formula; system; functional; remark; formation energy [eV]
antimonselite (Sb2Se3); neutral v_Sb (6-fold site), Sb-rich environment, 40 atoms per supercell; vdW-DF-cx; doubtful: it includes the strain energy of another functional's geometry; 2.71